DFT (r2SCAN) predicts that PbTiF6 (space group No. 225) has a hole mass (harmonic mean over directions) of 0.688 m_e. DFT-LDA gives Ca5As5P3 (space group No. 8) an electron effective mass of 0.41 electron masses. MEAM (force field) gives Pd4Ni (space group No. 139) (under uniaxial strain of +2% in the [110] direction) (remark: without LO-TO splitting) a highest zone-center phonon of 228 cm⁻¹. r2SCAN+D3(BJ) gives Mo3SnS7Te (space group No. 156) (under uniaxial strain of +1% in the [1-100] direction) a lattice constant a of 3.340 Å, a lattice constant c of 24.93 Å, a density of 5.264 g/cm³, a mean distance to the nearest neighbour of 2.477 Å, a shortest distance from Te to its first shell of neighbours of 2.702 Å and a longest distance from Te to its first shell of neighbours of 2.710 Å. r2SCAN+SOC predicts that Ga3SbN3As (space group No. 156) has a density of states within about 0.2 eV of the Fermi level of 0.218 states/eV per atom. PET-OMAD-S+D3(BJ) (machine-learned potential) predicts that chalcopyrite AgGaTe2 (sheared by +3.6% between the [100] and [001] axes) (remark: without LO-TO splitting) has a highest zone-center phonon of 213 cm⁻¹. PET-MAD-S 1.6 (machine-learned potential) gives TiPtCu4 (space group No. 216) a formation energy of -0.31 eV per atom. r2SCAN+SOC predicts that Cu2HgPbS4 (space group No. 121) (P = 1 GPa) has a density of states within about 0.2 eV of the Fermi level of 0.211 states/eV per atom.